Computed values

Q: What does RPBE//rev-vdW-DF2 give for the reaction Ir(MeCp)(chd)* + O* → Ir(MeCp)* + cyclo[CH(O)CHCH2CH2CHCH]* on Ir(100) (chd: 1,3-cyclohexadiene) (remark: an adsorbate's ring lies on the surface, and has nearly left its metal; the path may rise further; the barrier may be far too high, as the path may not begin at the reactant's lowest pose; only an estimate, as no saddle converged)?
A: The energy barrier measured from the isolated adsorbed reactants is 1.56 eV.